## monoclinic Hf1 Pu2 Rb3 S6 (space group C2/m, No. 12)
r²SCAN+rVV10 results
sizes of spin moments (with spin-orbit coupling, Pu): 4.73 μB
net spin moment (with spin-orbit coupling): 10.67 μB per formula unit